Computed values

V2MoO8 [No. 1], spin polarisation off
functional: r²SCAN+rVV10
formation energy per atom: -2.30 eV/atom

Cs3NiO2(O2)2 [C2/c]
functional: r²SCAN+U
density ρ: 3.86 g cm⁻³
energy above the lowest-energy combination of other phases: 31 meV/atom

Ba3Mo2O5N2 [No. 44]
functional: DFT-r2SCAN
density ρ: 6.68 g cm⁻³
energy of cohesion: 5.61 eV/atom
D(EF): 0.22 per eV per atom

CsLiBe2O3 [No. 8]
functional: r²SCAN+rVV10
formation energy per atom: -2.40 eV/atom

LiNi2Sn [Pm-3m]
functional: DFT-r2SCAN
formation energy per atom: -0.03 eV/atom

tetragonal caesium perrhenate [No. 88]
functional: DFT-r2SCAN
average volume per atom: 21.4 Å3/atom

Sr6N3H2I [P-3m1]
functional: DFT-r2SCAN
density ρ: 4.35 g cm⁻³
energy above the lowest-energy combination of other phases: 11 meV/atom
energy of cohesion: 3.52 eV/atom

CdSb (cadmium monoantimonide) [No. 61]
functional: DFT-HSE06
Heyd–Scuseria–Ernzerhof (HSE06) bulk modulus B: 45 GPa
shear modulus (HSE06): 23 GPa
elastic modulus E at the HSE06 level: 58 GPa

HfGePo2Te2 [Cm]
functional: vdW-DF-cx
average volume per atom: 29.6 Å3/atom

Li2CuO2 (dilithium cuprate) [No. 15]
functional: DFT-r2SCAN
computed direct band gap: 1.33 eV

InAlO3 [R3c]
functional: DFT-PBE
average volume per atom: 10.5 Å3/atom

Ti2Pt [No. 140]
functional: DFT-r2SCAN
formation energy per atom: -0.69 eV/atom

Cr2TaO6 [No. 136]
functional: r²SCAN+U+rVV10
density ρ: 6.82 g cm⁻³
energy above the lowest-energy combination of other phases: 16 meV/atom
D(EF): 0.21 per eV per atom

NaLuW2O8 [C2/c]
functional: DFT-PBEsol
net magnetic moment μ: 0.00 μB per atom

Sr2CoH5 [No. 107]
functional: r²SCAN+rVV10
formation energy per atom: -0.54 eV/atom

Mn2O3 (dimanganese trioxide) [No. 45]
functional: r²SCAN+rVV10
energy of the FM state above the lowest magnetic order (collinear or noncollinear): 79 meV per magnetic atom